First-principles data

At the DFT-PBEsol level, AlB2-type TiB2 (space group P6/mmm) (-1% biaxial strain in the (0001) plane) (remark: without LO-TO splitting) shows an ω_max(Γ) of 943 cm^-1.
According to PET-MAD-S 1.6 (machine-learned potential), TiPtRuNb (space group P4mm, tetragonal) (remark: without LO-TO splitting) has an ω_max(Γ) of 277 cm^-1.